{"formula": "SnPb2SSe2", "sg": "Imm2, #44", "case": "(1 0 0)-oriented surface, 8.5 Å slab", "xc": "vdW-DF", "ionization energy [eV]": 4.35}
{"formula": "ReWTaS6", "sg": "Cm, #8", "case": "freestanding sheet, 1-layer", "xc": "LDA", "remark": "doubtful: it includes the strain energy of another functional's geometry", "formation energy [eV/atom]": -1.00}
{"formula": "Zn4Cu2Mg", "sg": "R-3m, #166", "case": "(0001)-oriented surface, 18.5 Å slab", "xc": "LDA", "work function [eV]": 4.16}
{"formula": "Au6Pd5Cr", "sg": "Immm, #71", "case": "(0 0 1)-oriented surface, 6.0 Å slab", "xc": "GGA-PBEsol", "remark": "not the ground state", "surface energy [J/m2]": 1.54}
{"formula": "CuMg2TeO6", "sg": "P1, #1", "case": "neutral V_Mg (5-fold site), 30-atom simulation cell, with respect to the elemental phases", "xc": "r2SCAN-L", "remark": "doubtful: it includes the strain energy of another functional's geometry", "formation energy [eV]": 8.02}
{"formula": "Zr2HfS6", "sg": "P-31m, #162", "xc": "PET-OMat-S (machine-learned potential)", "remark": "doubtful: it includes the strain energy of another functional's geometry", "formation energy [eV/atom]": -1.56}
{"formula": "wolframite-type scandium niobate", "sg": "P2/c, #13", "case": "Ba_Sc, substitution level 1/4", "xc": "TM", "net spin moment of the cell [μB]": 1, "largest spin moment on one atom [μB]": 0.396}
{"formula": "Sc2La3Ge3", "sg": "P6_3/mcm, #193", "case": "neutral Ge_Sc, 32 atoms per supercell", "xc": "GGA-PBEsol", "density of states within about 0.4 eV of the Fermi level [states/eV per atom]": 0.881}